Calculated properties

Q: What does r²SCAN give for LaMgNiAgIn2 [Cmcm, #63]?
A: The rms electron velocity at the Fermi level is 3.91 10⁵ m/s and the anisotropy ratio of the plasma frequency (max/min) is 1.49.